Calculated properties

Formula; Space group; Theory; Surface energy σ [J m⁻²]
NiCoMnMo4B7N7SeS7Br3Cl3(0001) surface; P3, No. 143; r²SCAN+rVV10; 0.17
Na2MgIn7(211) surface; P-4m2, No. 115; r2SCAN; 0.55
HfFe2Si2(110) surface; Pbcm, No. 57; r2SCAN; 2.10
NaMgP(001) surface; P4/nmm, No. 129; r2SCAN; 0.35